Computed values

crystal & case & functional & remark & result \\
\hline
SiCl$_{3}$* → SiCl$_{2}$* + Cl* on the Ni-terminated δ-Ni$_{2}$Si(100) surface (b < a < c setting) with 13.4 Si/nm² preadsorbed & 1.05 nm² cell & harmonic transition-state theory on r²SCAN+rVV10//rev-vdW-DF2 & the same calculation in rev-vdW-DF2 missed its lab check on clean surfaces' barriers; the surface itself rearranges; the layer rearranges into a higher form than its reference, and a lower one may exist; the barrier may be too high, as the path starts above the reactants' lowest state; the saddle has no imaginary mode on a rigid slab & log10 of the backward rate constant in site⁻¹ s⁻¹ at 300 °C and unit coverages -2.9 \\
reaction Hf(CH3)2(NH3)Cp2* → Hf(CH3)2Cp2* + NH3* on Hf/N-terminated HfN(100) & - & harmonic transition-state theory on r²SCAN+rVV10//rev-vdW-DF2 & the same calculation in rev-vdW-DF2 missed its lab check on barriers; an adsorbed state has a lower form, perhaps behind a barrier; no saddle was found on the path & log10 of the backward rate constant in site⁻¹ s⁻¹ at 300 °C and unit coverages 13.1 \\
dissociation of adsorbed CH$_{2}$C(CH$_{2}$)NC(CH$_{2}$)N into adsorbed CH$_{2}$C(CH$_{2}$)N and CH$_{2}$CN on Ni/Si-terminated NiSi(010) (lattice parameters b < a < c) & - & harmonic transition-state theory on optB88-vdW//rev-vdW-DF2 & the same calculation in rev-vdW-DF2 missed its lab check on barriers; the barrier may be too low, as DFT didn't follow the whole path & log10 of the backward rate constant in site⁻¹ s⁻¹ at 300 °C and unit coverages 4.7 \\
MoCl* to Mo* + Cl* step over Si-terminated Mo$_{3}$Si(110) pre-covered by O at 5.9 per nm² & 1.35 nm² cell & harmonic transition-state theory on RPBE//rev-vdW-DF2 & the layer rearranges into a higher form than its reference, and a lower one may exist; the barrier may be too high, as the path starts above the reactants' lowest state & log10 of the backward rate constant in site⁻¹ s⁻¹ at 300 °C and unit coverages 9.6 \\
reaction Zr(CH3C(CH2)CH3)CpCl2* → ZrCpCl2* + CH3C(CH2)CH3* on Al-terminated D023-ZrAl3(110) & - & harmonic transition-state theory on rev-vdW-DF2 & this method missed its lab check on barriers & log10 of the backward rate constant in site⁻¹ s⁻¹ at 300 °C and unit coverages 2.2 \\
dissociation of adsorbed SiH$_{2}$I$_{2}$ into adsorbed SiH$_{2}$I and I on the Si-terminated C54-TiSi$_{2}$(111) surface precovered with 4.4 CH$_{3}$CH(CH$_{3}$)O/nm² & 1.36 nm² cell & harmonic transition-state theory on optB88-vdW//rev-vdW-DF2 & the same calculation in rev-vdW-DF2 missed its lab check on clean surfaces' barriers; the surface itself rearranges; the layer rearranges into a higher form than its reference, and a lower one may exist; the layer has a lower arrangement that the search missed; counts from the reactant's rearranged layer; the top may be too high, as its layer is in a higher form than the reactant's; the search may have missed a lower arrangement of the layer; getting through the layer probably has a higher barrier; no saddle, and the path may rise further & log10 of the backward rate constant in site⁻¹ s⁻¹ at 300 °C and unit coverages 3.4 \\
Ni(cyclo[CCHCHCHCH])(CH$_{2}$CHCH$_{2}$)* dissociation on Al-terminated Ni$_{2}$Al$_{3}$(10$\bar{1}$1) (forming Ni(CH$_{2}$CHCH$_{2}$)* + cyclo[CCHCHCHCH]*) & - & harmonic transition-state theory on RPBE//rev-vdW-DF2 & - & log10 of the backward rate constant in site⁻¹ s⁻¹ at 300 °C and unit coverages 5.9 \\
the reaction Si2H6* → 2 SiH3* on Si-terminated PtSi(011) (axes b < a < c) precovered with 5.1 F per nm² & 1.58 nm² cell & harmonic transition-state theory on RPBE//rev-vdW-DF2 & only an estimate, as no saddle converged & log10 of the backward rate constant in site⁻¹ s⁻¹ at 300 °C and unit coverages -6.8; log10 of the reactive uptake coefficient at 300 °C, excluding site blocking by the layer -27.9 \\
formation of SiH$_{2}$I* and I* from SiH$_{2}$I$_{2}$* on the Co/Si-terminated CoSi(100) slab with CO preadsorbed at a surface density of 3.4 nm⁻² & 1.17 nm² cell & harmonic transition-state theory on optB88-vdW//rev-vdW-DF2 & the same calculation in rev-vdW-DF2 missed its lab check on clean surfaces' barriers & log10 of the backward rate constant in site⁻¹ s⁻¹ at 300 °C and unit coverages 3.4; log10 of the reactive uptake coefficient at 300 °C, excluding site blocking by the layer 0.0 \\
HCOOH* dissociating to HCO* + OH* on Ru(10$\bar{1}$5) carrying 1.8 preadsorbed ethylbenzene per square nanometre & 1.69 nm² cell, PhEt: ethylbenzene & harmonic transition-state theory on rev-vdW-DF2 & this method missed its lab check on clean surfaces' barriers & log10 of the backward rate constant in site⁻¹ s⁻¹ at 300 °C and unit coverages 2.9 \\
the reaction Cu(Me-amd)* → Cu* + Me-amd* on Al-terminated θ-CuAl2(001) & Me-amd: N,N'-dimethylacetamidinate & harmonic transition-state theory on RPBE//rev-vdW-DF2 & the surface itself rearranges; the saddle has no imaginary mode on a rigid slab & log10 of the backward rate constant in site⁻¹ s⁻¹ at 300 °C and unit coverages 7.8 \\
the reaction Ir(MeCp)(chd)* → Ir(chd)* + (MeCp)* on Ir(111) precovered with 5.6 CO per nm² & 1.61 nm² cell, chd: 1,3-cyclohexadiene & harmonic transition-state theory on optB88-vdW//rev-vdW-DF2 & the same calculation in rev-vdW-DF2 missed its lab check on clean surfaces' barriers; DFT didn't follow the whole path & log10 of the backward rate constant in site⁻¹ s⁻¹ at 300 °C and unit coverages -15.1 \\